Simulation summary

An O atom (bonded to 4 In; 2.89 Å from the defect) at interstitial H (charge -1; as a hydroxyl; nearest metals In at 2.4 Å, Ga at 2.4 Å, In at 2.6 Å, In at 2.6 Å and In at 3.1 Å) in amorphous In-Ga-O with In:Ga = 2:1 was studied in HSE06 on r2SCAN geometries (remark: such values missed their lab check; a learned potential made the glass; metals trap two of the electrons, and in HSE06 such forms are almost never as stable as charge +1; includes a lasting rearrangement of the glass; the sign means little, as η is near 1), where its C_Q (e²qQ/h) of ¹⁷O equals 2.97 MHz.
A surface Hf atom (bonded to 5 O and F, and to C of the adsorbate; 3.3 Å below the adsorbate-free surface's top heavy atom) beside intact adsorbed InMe3 on F/a-HfO2 at 6.7 F atoms nm⁻² (areal coverage of 0.84 per square nanometer) was studied in PBEsol ΔSCF on r2SCAN+rVV10 geometries (remark: its lab check passed, but had no case like this; one small patch, and a learned potential made the glass; the surface is metastable, as it has a lower form; less sure for a transition metal in a compound), where its Hf 4f7/2 binding energy shift relative to the substrate peak equals 0.67 eV.
Within LDA, tetragonal (P42/nmc) ZrO2 with Y on 3.12% of the cation sites and H on 1.56% of the anion sites (stress-free, one quasi-random Zr31YO63H cell) (remark: not checked against measurements) is found to have a tr(ε∞)/3 of 5.58.
Within DD-r2SCAN, the point defect Ir_Si in diamond cubic silicon (Fd-3m) (total magnetic moment 1 μB for q = 0 and 0 μB for q = -1) (remark: such barriers missed their lab check, and real ones can be far lower) is found to have a non-radiative electron-capture barrier by Marcus theory, starting from charge state 0 of 0.00 eV and a Marcus activation energy for hole capture by the defect in charge state -1 of 1.10 eV.
2L Al2Se3 (α-In2Se3 type, fourfold sides outward, AbBcA BaCcB) (stacking written from the bottom layer up, anion sites capitalized) was studied in rev-vdW-DF2 with spin-orbit coupling (remark: not checked against measurements), where its atom-averaged electrostatic potential of the upper layer minus that of the lower layer equals 23.4 mV.
SiH3Cl* dissociation to SiH2Cl* + H* on the (110) face of Si-terminated Mo3Si carrying 3.7 N(CH3)2 per nm² (periodic surface cell of 1.35 square nanometres) was studied in optB88-vdW//rev-vdW-DF2 (remark: the same calculation in rev-vdW-DF2 missed its lab check on clean surfaces' barriers; an adsorbed state may be short-lived; the layer rearranges into a higher form than its reference, and a lower one may exist; the search may have missed a lower arrangement of the layer), where its Ea from the adsorbed reactant equals 0.32 eV.
Within RPBE on rescaled PBEsol geometries, a free-standing 2.94 nm thick (100) film of Ni (Fm-3m) (17 atomic layers) (remark: not checked against measurements) is found to have an energy ΔE above the bulk crystalline phase (T = 0 K) of 0.091 eV/atom and an effective surface energy γ_eff at 0 K (excess energy per nominal area) of 1.96 J/m².
The point defect Pt_Si in β-silicon carbide (net charge +2 e) was studied in HSE06 (partly with r2SCAN force constants) + T-matrix (remark: not checked against measurements; the defect's scattering is probably a little low; a charged defect's resonance can depend on the cell's size; from a small supercell, whose images affect the defect strongly), where its minimum resonant phonon-scattering frequency, sharp or broad, from the phase shifts δ(ω) equals 3.4 THz.
The Fe_Ga–F_i pair in α-gallium nitride (spin-polarized, total moment 3 μB at charge state +1 and 4 μB at charge state 0, not the lowest-energy structure but a metastable one at charge state 0) was studied in HISS + one-dimensional multiphonon theory with HSE06 coupling (remark: the same atoms are lower as another defect; may be a broken-symmetry spin state; the pair isn't bound at some charges; such values missed their lab check badly, and real capture can be far faster), where its hole capture cross-section σp at room temperature via direct multiphonon emission, defect charge q = 0 before capture equals 4.6e-15 cm².
Within harmonic transition-state theory on optB88-vdW//rev-vdW-DF2, the decomposition of surface-bound RuOF4 to surface-bound RuF4 and O on Ru(0001) with 11.8 coadsorbed Si atoms per nm² (periodic surface cell of 1.02 square nanometres) (remark: the same calculation in rev-vdW-DF2 missed its lab check on clean surfaces' barriers; the layer has a lower arrangement that the search missed; the surface itself rearranges; no saddle was found on the path; may be too fast, as any rise to the separated fragments isn't counted; further bonds break past the saddle) is found to have a log10 of the fraction of gas-phase collisions with the surface that lead to reaction at 300 °C of 0.0.
O-doped GaSb (F-43m, 2.7×10²⁰ cm⁻³, 1.56% of Sb sites substituted) (neutral dopants in periodic images, cell of undoped host at r2SCAN+rVV10, 3m, no SOC) was studied in TASK on r2SCAN geometries (remark: not checked against measurements; another form is close in energy, and other methods may prefer it), where its CBM-referenced L-valley energy of the dopant-free host equals 0.217 eV and its position of the conduction band's Δ minimum (k = 0.81 ΓX) with respect to Ec before doping equals 0.670 eV.
Within HSE06 on r2SCAN geometries, an O atom (bonded to 3 In and 1 Ga; 2.95 Å from the defect) at an O vacancy holding one H (charge +1; as H on metal; the missing O was bonded to 3 In and 1 Ga; nearest metals Ga at 1.8 Å, In at 2.2 Å, In at 2.5 Å, In at 2.8 Å and In at 3.6 Å) in amorphous In-Ga-Zn oxide (In:Ga:Zn = 10:1:1) (remark: such values missed their lab check; a learned potential made the glass; the structure isn't a minimum in HSE06) is found to have a C_Q (e²qQ/h) of ¹⁷O of -2.87 MHz.
the prereactive complex in the gas-phase abstraction reaction of Br atoms with Ga(C2H5)3 forming Ga(CH3CH)(C2H5)2 and HBr (spin multiplicity 2) was studied in r2SCAN-D4//ωB97X-D3(BJ) (remark: not checked against measurements), where its enthalpy change from the free reactants at 298 K equals -180.1 kJ/mol.
Within r2SCAN+rVV10, the polar Pca2₁ phase of Hf0.5Zr0.5O2 with 12.5 cat.% Sc and 6.25 cat.% W (zero stress, one Hf13Zr13Sc4W2O64 special quasirandom structure (SQS)) (remark: not checked against measurements) is found to have an a-axis lattice parameter of 5.247 angstrom, a b-axis lattice constant of 5.021 angstrom and a unit-cell parameter c of 5.052 angstrom.
wurtzite GaN with Ca on 8.33% of the cation sites and Zr on 8.33% of the cation sites ((0001) film at 0% biaxial strain, one quasi-random Ga40Ca4Zr4N48 cell, uniform polarization reversal through the layered hexagonal structure) was studied in r2SCAN+rVV10, where its transition-state volume per cation equals 23.15 Å^3, its transition-state c/a ratio equals 1.535 and its calculated bandgap (at the transition state) equals 1.94 eV.
ZnO (P63mc) (wurtzite structure, under a constant hydrostatic pressure of 4 GPa, in tension along [2-1-10], other stresses relaxed, stress and strain counted from the hydrostatic state) was studied in r²SCAN, where its lateral strain in the [0001] direction at 15% elongation equals -5.9 %, its lateral strain in the [0001] direction at 15.4% elongation equals -6.1 %, its lateral strain in the [0001] direction at 15.8% elongation equals -6.3 % and its lateral strain in the [0001] direction at 17.5% elongation equals -7.7 %.
Within optB88-vdW on rev-vdW-DF2 geometries, an ordered monolayer of the phosphonic acid C4H11O3P (R-PO(OH)2 → RPO3H* + ½ H2, R = butyl) on bare CoSi2(111), ending in a Si-Co-Si trilayer (4.1 molecules per nm², 2 per cell) (remark: not checked against measurements; noisy by about 0.05 eV) is found to have a bare-surface work function Φ0 of 5.32 eV.
Within binary-encounter-Bethe (BEB) theory on G0W0 levels//ωB97X-D3(BJ), gaseous ZrCl3(OSiH3) (name: trichloro(siloxo)zirconium) (remark: not checked against measurements) is found to have a total ionisation cross section σ_ion for 12 eV electrons of 0.0274 Å², a total ionisation cross section σ_ion for 15 eV electrons of 2.43 Å², a total ionisation cross section σ_ion for 20 eV electrons of 7.38 Å², a total ionisation cross section σ_ion for 30 eV electrons of 13.8 Å², a total ionisation cross section σ_ion for 50 eV electrons of 18.8 Å² and a total ionisation cross section σ_ion for 70 eV electrons of 19.7 Å².
Within transition-state theory with Eckart tunneling on ωB97M-V//ωB97X-D3(BJ), the gas-phase protolysis Si(OCH3)2(OH)2 + H2O → Si(OCH3)(OH)3 + CH3OH (remark: this method missed its lab check on rates) is found to have a log10(k∞/cm³ molecule⁻¹ s⁻¹) at 100 °C of -26.0, a log10(k∞/cm³ molecule⁻¹ s⁻¹) at 200 °C of -23.6, a log10(k∞/cm³ molecule⁻¹ s⁻¹) at 300 °C of -22.1 and a log10(k∞/cm³ molecule⁻¹ s⁻¹) at 400 °C of -21.0.
the wet-chemical oxidation of the silicon–tin bond in SiH3–SnH3 (SiGeSn cluster model) by aqueous peracetic acid (3 further explicit waters, etchant at 1 mol/L, a second alternative to the lowest path found, multistep oxidation) was studied in r2SCAN-D4/SMD//B3LYP-D4 (remark: this method missed its lab check; rough, as a constrained structure stands in for a saddle), where its largest free energy barrier at 25 °C measured from the reactants or any preceding minimum equals 85.7 kJ/mol.
the reaction Mo(CH2CHCH2)Cp(CO)2* → Mo(CH2CCH2)Cp(CO)2* + H* on Mo(321) precovered with 1.8 CH2CHCH2 per nm² (periodic surface cell of 1.67 square nanometres) was studied in harmonic transition-state theory on r2SCAN+rVV10//rev-vdW-DF2 (remark: the same calculation in rev-vdW-DF2 missed its lab check on clean surfaces' barriers; the layer rearranges into a higher form than its reference, and a lower one may exist; the search may have missed a lower arrangement of the layer; may be too fast, as any rise to the separated fragments isn't counted), where its log10 of the reactive sticking probability at 300 °C, assuming no blocking by the layer equals 0.0.
Within r2SCAN+rVV10, a shorted capacitor of polar (Pca21) Hf0.5Zr0.5O2 (111) between Pt(111) electrodes (6 cation planes thick, ordered alloy, fcc Pt strained to fit the film, abrupt single-domain model, polarization counted from cubic fluorite, with 1/2 O added for each outermost cation at its top interface, polarized away from the top interface) (remark: the same calculation in HSE06 missed its lab check; an electrode reconstructed) is found to have a φBn at the interface where P points from the electrode into the film of 3.20 eV, an n-type Schottky barrier with polarisation pointing towards the interface of 2.42 eV, a φBp at the interface where P points from the electrode into the film of 1.37 eV and a p-type SBH (polarization into the interface) of 2.14 eV.
The band of the bend of CH bonded to two C and Ir (mixed with the C-C stretch of CH bonded to two C and Ir; bend of CH bonded to two C and Pt; the 4th highest in wavenumber of 6 such; one mode per cell) at the reacting site after the step Pt(MeCp)Me3 → Pt(MeCp)Me2* + Me* on pristine Ir(111) (slab model with a cell area of 1.0 nm²) was studied in r2SCAN+rVV10 (remark: other bonds also changed, which the equation doesn't show; the product may have lower forms), where its contribution of the assigned motion to the band equals 44 %.
Within r²SCAN, polar orthorhombic (Pca21) HfO2 with Ti on 12.5% of the cation sites ((001) film at -2% biaxial strain, one quasi-random Hf28Ti4O64 cell, uniform polarization reversal through the tetragonal structure) (remark: not checked against measurements; the tetragonal structure is distorted) is found to have an energy barrier for polarization reversal of 91.2 meV per formula unit, a total energy change on polarization reversal with the dopant configuration frozen of 2.1 meV per formula unit and a switched charge density along c divided by two (Ps) of 60.5 μC/cm2.
Within r2SCAN molecular dynamics, the recoil ejection of AlCl2 from the surface of a-Al2O3 with OH (reconstructed), OH → Cl at 5.4 nm⁻² (COM kick to AlCl2 along the outward normal, E_recoil = 23.68 eV, 2 Al-O bonds to slab, group's Al at depth 1.77 Å from topmost atom, A_cell = 1.11 nm², T = 0 K, one run) (remark: a learned potential made the glass) is found to have an atomic-sphere magnetic moment of the AlCl2 group at t = 61.57 fs of 0.00 μB, an atomic-sphere magnetic moment of the AlCl2 group at t = 72.07 fs of 0.19 μB, an atomic-sphere magnetic moment of the AlCl2 group at t = 82.57 fs of 0.29 μB and an atomic-sphere magnetic moment of the AlCl2 group at t = 94.57 fs of 0.34 μB.
Within HSE06 on r2SCAN geometries, an added germanium atom in sp²-hybridized amorphous BN (charge state 0, averaged over the lowest-energy site in each cell) (remark: not checked against measurements; the glass is a bond-switching model; the guest binds to a flaw of the glass in some cells; the glass settled further in some cells) is found to have an incorporation energy relative to an isolated Ge atom of -4.08 eV.
Within RPBE, tetragonal MoSi2(110) ∥ Ti(0001) coincidence interface with Al on an Mo site (solute coverage 1 atom per 0.71 nm², 4:9 coincidence cell, 0.1° rotation, Ti strained 2.8% and 2.5%) (remark: the same calculation in r2SCAN missed its lab check; an idealized interface, with no sites tried inside the Ti; the conductor would break within itself first) is found to have a Rice-Wang change in cleavage work per impurity atom (negative when embrittling), impurity left on the Ti side of the cleaved interface of 0.51 eV.
Within transition-state theory on r2SCAN+rVV10, the reaction Ge-Se + HCl → Ge-Cl + H-Se of one molecule with one Ge-Se bond in amorphous GeSe (at one 2.41 Å bond picked for a low transition state, with the attacked Ge bonded to 1 Se and 3 Ge, and the leaving Se to 2 Ge at an angle of 113° to the bond) (remark: not checked against measurements; a learned potential made the glass; may be several orders of magnitude too high; the attacked bond doesn't fully break; no tunnelling or back reaction) is found to have a log10 of the reaction rate constant k in s⁻¹ at 25 °C, starting from the molecular precursor state beside the bond of -0.8 and a log10 of the number of reactions per bond per second at 25 °C when equilibrated with the gas at 1 bar of -0.8.
A Ga atom (bonded to 4 O; 2.84 Å from the defect) at interstitial H (charge -1; as H on metal; nearest metals Ga at 1.5 Å, Ga at 2.5 Å, Ga at 2.8 Å, Ga at 3.0 Å and Ga at 3.2 Å) in non-crystalline Ga2O3 was studied in HSE06 on r2SCAN geometries (remark: such values missed their lab check; a learned potential made the glass; usually not the lowest form at this charge; includes a lasting rearrangement of the glass), where its C_Q (e²qQ/h) of ⁷¹Ga equals 14.6 MHz.
The band of the N-H stretch of NH bonded to three Ti (7 modes per cell) at the reacting site before the step N-H* + MoO2Cl2 → N-MoO2Cl* + HCl on TiN(111) terminated with a complete NH layer continuing the N sublattice (slab model with a cell area of 0.9 nm²) was studied in r2SCAN+rVV10 (remark: such values missed their lab check in r2SCAN+rVV10; an idealized termination), where its intensity-weighted band centre (harmonic) equals 3487 cm^-1, its anharmonic frequency (Morse estimate) equals 3319 cm^-1 and its harmonic frequency ω of the deuterated analog (D for H) equals 2550 cm^-1.
Within r²SCAN, W diffusion along the Σ5 (001) twist grain boundary in fcc Rh (remark: this method missed its lab check) is found to have an activation energy Q for diffusion parallel to [310], incl. any defect formation of 2.38 eV, an activation energy Q for diffusion parallel to [-130], incl. any defect formation of 2.33 eV, an activation energy in the easiest direction minus the bulk value of -1.84 eV and a lowest grain-boundary diffusion activation energy relative to bulk, including the segregation energy of -2.00 eV.
Mn on Y's site in cubic Y2O3 (Ia-3) (charge +1, spin 3/2, on the Y site with 6 O at a mean 2.28 Å, about S6 symmetry) was studied in HSE, where its net unpaired spin on all manganese atoms combined equals 3.19 electrons, its net unpaired spin on all oxygen atoms combined equals -0.20 electrons and its net unpaired spin on all yttrium atoms combined equals 0.01 electrons.